{"formula": "CdHg4S5", "sg": "I-4", "xc": "PET-OMAD-S (machine-learned potential)", "formation energy per atom [eV per atom]": -0.28}
{"formula": "Co-Cu-Al compound CoCu6Al7", "sg": "P2/m", "xc": "DFT (r2SCAN)", "formation energy per atom [eV per atom]": -0.26}